chd adsorbed on Ru(0001) precovered with 2.9 tmm per nm², 1.02 nm² cell, chd: 1,3-cyclohexadiene, tmm: trimethylenemethane; RPBE//rev-vdW-DF2 (remark: the same calculation in rev-vdW-DF2 missed its lab check on clean surfaces); energy of adsorption (negative = exothermic) 0.21 eV
tBuCOOH adsorbed on hydroxylated α-Al2O3(0001), with 15.3 bridging OH per nm², molecularly adsorbed at 0.73 per nm²; ωB97M-V//r²SCAN+rVV10 (remark: not checked against measurements); adsorption energy, defined as E(adsorbate/surface) − E(surface) − E(free adsorbate) -1.05 eV
Ga(NMe2)3 adsorbed on bare bixbyite In2O3(111), molecularly adsorbed at 0.56 per nm²; HSE06-D3//r²SCAN+rVV10 (remark: not checked against measurements; the gap nearly closes, so it's sensitive to the cell and method; counts from the monomer, though the vapour can be largely dimers); adsorption energy, defined as E(adsorbate/surface) − E(surface) − E(free adsorbate) -3.63 eV
MeSH adsorbed on bare Cu(111), coverage 1.14 per nm², intact; r²SCAN+rVV10 (remark: this method missed its lab check); adsorption energy, defined as E(adsorbate/surface) − E(surface) − E(free adsorbate) -0.86 eV